DFT results

When the etch step (*Si)2SiCl2 + HCl(g) → (*Si)SiCl3 + *SiH (HCl breaking the Si-Si back bond; once the site has reacted with 1 HCl) on H-terminated Si(111) with one H per top-layer Si atom (simulation cell with a 1.15 nm² cross-section parallel to the surface) is calculated with RPBE//r2SCAN+rVV10 (remark: not checked against measurements), the adsorption energy before reaction (negative if bound) is 0.02 eV and the reaction energy referenced to the separated reactants is -0.02 eV. We ran rev-vdW-DF2//r2SCAN+rVV10 on the etch step (*O)3SiF + F(g) → (*O)2SiF2 + *O• (F• breaking the Si-O back bond, from the Si side) on α-cristobalite SiO2(101) at a surface fluorine density of 4.9 nm⁻² (simulation cell with a 1.63 nm² cross-section parallel to the surface) (remark: not checked against measurements) and found that its adsorption energy before reaction (negative if bound) is -0.54 eV and its reaction energy referenced to the separated reactants is -1.13 eV.